DFT results

Formula	Space group	System	Theory	Remark	Result
Pb2SnSe2Te	P-3m1	neutral Pb vacancy, 24-atom cell	HSE06	-	calculated widest gap near the Fermi level 0.513 eV; calculated gap between filled and empty levels 0.513 eV
La5CoIn	P4/mmm, No. 123	-	PBEsol	-	volume 28.1 Å³/atom
YLuO3 (11-20)	R3c, No. 161	8.5 Å film	WC	doubtful: it includes the strain energy of another functional's geometry	surface energy 1.39 J/m2
In3BN4	P63mc, No. 186	carbon-for-nitrogen substitution (C_N) (site 1 of 2), 1 in 16	HSE06	-	calculated widest gap near the Fermi level 0.398 eV; calculated gap between filled and empty levels 0.000 eV
La2Pt3AgSi4	P-4m2, No. 115	-	r2SCAN+SOC	-	density of states within about 0.4 eV of the Fermi level 0.411 states/eV per atom
Au5Sb3	Pmm2	P substituting for Sb (site 1 of 3), 1 in 12	optB88-vdW	doubtful	density of states within about 0.4 eV of the Fermi level 0.324 states/eV per atom
PtO2	Pa-3	(001) surface, 9.8 Å film	r²SCAN	-	surface energy 1.79 J/m2
HgZnS2	Pmn21	-	LDA	doubtful: it includes the strain energy of another functional's geometry	formation energy -0.54 eV/atom
Sn2SiSe4	Cm, No. 8	-	mBJ	-	calculated band gap 1.00 eV
VW3Se8	Pmm2, No. 25	neutral tungsten-site vacancy (v_W) (site 3 of 3), 24-atom cell, from the pure elements	r2SCAN+D3(BJ)	doubtful: the cells may be in different spin or electronic states, so their differences needn't come from the stated change	formation energy 4.92 eV
ordered In0.25Ga0.75Te0.25Se0.75	P1, No. 1	neutral gallium-site vacancy (V_Ga) (site 1 of 6), 32-atom cell, from the pure elements	rVV10	doubtful	formation energy 1.80 eV
ScPdIn2 (0 0 1)	Cmcm, No. 63	3.6 Å film	r2SCAN+D3(BJ)-ATM	-	calculated band gap 0.00 eV